Calculated properties

[r2SCAN with spin–orbit coupling] CsCl-type TiBe, holes in the valence band (remark: The undoped crystal's own electrons and holes change the coefficient by 10 μV/K or more up to 10²¹ per cm³ at 300 K, up to 10²¹ at 600 K and up to 10²¹ at 900 K, and the second set's often at heavier doping and lower temperature too. Those values hang on the overlap, and on giving electrons and holes the same relaxation time. HSE06 gives these bands no gap): maximum PF/τ at 300 K = 6.9 ×10¹⁰ W/(m K² s), maximum PF/τ at 600 K = 16 ×10¹⁰ W/(m K² s), maximum PF/τ at 900 K = 14 ×10¹⁰ W/(m K² s)
[r2SCAN with spin–orbit coupling] Ba3Si2P4 [C2/c], conduction-band electrons (remark: The undoped crystal's own electrons and holes change the coefficient by 10 μV/K or more up to 10¹⁸ per cm³ at 900 K, and the second set's often at heavier doping and lower temperature too. Those values hang on the gap, and on giving electrons and holes the same relaxation time. r2SCAN usually makes a gap too narrow. HSE06 gives these bands a gap of 1.24 eV): maximum PF/τ at 300 K = 8.1 ×10¹⁰ W/(m K² s), maximum PF/τ at 600 K = 23 ×10¹⁰ W/(m K² s), maximum PF/τ at 900 K = 36 ×10¹⁰ W/(m K² s)
[HSE06 with spin–orbit coupling] CoAsO4 [I41md], electrons: maximum PF/τ at 300 K = 8.9 ×10¹⁰ W/(m K² s), maximum PF/τ at 600 K = 28 ×10¹⁰ W/(m K² s), maximum PF/τ at 900 K = 45 ×10¹⁰ W/(m K² s)
[r2SCAN with spin–orbit coupling] Sr2PtHfO6 [C2/m], holes in the valence band: maximum PF/τ at 300 K = 19 ×10¹⁰ W/(m K² s), maximum PF/τ at 600 K = 30 ×10¹⁰ W/(m K² s), maximum PF/τ at 900 K = 33 ×10¹⁰ W/(m K² s)
[HSE06 with spin–orbit coupling] CuPt-ordered InGaP2 [R3m], electrons: maximum PF/τ at 300 K = 4.4 ×10¹⁰ W/(m K² s), maximum PF/τ at 600 K = 19 ×10¹⁰ W/(m K² s), maximum PF/τ at 900 K = 44 ×10¹⁰ W/(m K² s)
[r2SCAN with spin–orbit coupling] HfNi3 [R-3m], holes in the valence band (remark: The undoped crystal's own electrons and holes change the coefficient by 10 μV/K or more up to 10²¹ per cm³ at 300 K, up to 10²¹ at 600 K and up to 10²¹ at 900 K, and the second set's often at heavier doping and lower temperature too. Those values, of which some even have their sign reversed, hang on the overlap, and on giving electrons and holes the same relaxation time. HSE06 gives these bands no gap): maximum PF/τ at 600 K = 0.32 ×10¹⁰ W/(m K² s), maximum PF/τ at 900 K = 0.86 ×10¹⁰ W/(m K² s)
[r2SCAN with spin–orbit coupling] Cd5(BO3)3F [Cm], conduction-band electrons: maximum PF/τ at 300 K = 2.6 ×10¹⁰ W/(m K² s), maximum PF/τ at 600 K = 7.2 ×10¹⁰ W/(m K² s), maximum PF/τ at 900 K = 13 ×10¹⁰ W/(m K² s)
[r2SCAN with spin–orbit coupling] ordered BaTe0.5Se0.5 [Pmmn], holes in the valence band: maximum PF/τ at 300 K = 8.8 ×10¹⁰ W/(m K² s), maximum PF/τ at 600 K = 24 ×10¹⁰ W/(m K² s), maximum PF/τ at 900 K = 38 ×10¹⁰ W/(m K² s)
[HSE06 with spin–orbit coupling] Bi5CuS8 [C2], holes in the valence band: maximum PF/τ at 300 K = 9.4 ×10¹⁰ W/(m K² s), maximum PF/τ at 600 K = 21 ×10¹⁰ W/(m K² s), maximum PF/τ at 900 K = 30 ×10¹⁰ W/(m K² s)
[r2SCAN with spin–orbit coupling] Ba3In2WO9 [P-3m1], conduction-band electrons: maximum PF/τ at 300 K = 21 ×10¹⁰ W/(m K² s), maximum PF/τ at 600 K = 20 ×10¹⁰ W/(m K² s), maximum PF/τ at 900 K = 17 ×10¹⁰ W/(m K² s)
[HSE06 with spin–orbit coupling] YAuSn [P6_3mc], holes in the valence band: maximum PF/τ at 300 K = 0.66 ×10¹⁰ W/(m K² s), maximum PF/τ at 600 K = 1.7 ×10¹⁰ W/(m K² s), maximum PF/τ at 900 K = 3.5 ×10¹⁰ W/(m K² s)
[r2SCAN with spin–orbit coupling] MgGe2Se3 [Immm], holes (remark: The undoped crystal's own electrons and holes change the coefficient by 10 μV/K or more up to 10¹⁹ per cm³ at 900 K, and the second set's often at heavier doping and lower temperature too. Those values hang on the gap, and on giving electrons and holes the same relaxation time. r2SCAN usually makes a gap too narrow. HSE06 gives these bands a gap of 0.88 eV): (PF/τ)_max (300 K, abs(S) ≥ 100 μV/K) = 5.6 ×10¹⁰ W/(m K² s), (PF/τ)_max (600 K, abs(S) ≥ 100 μV/K) = 22 ×10¹⁰ W/(m K² s), (PF/τ)_max (900 K, abs(S) ≥ 100 μV/K) = 70 ×10¹⁰ W/(m K² s)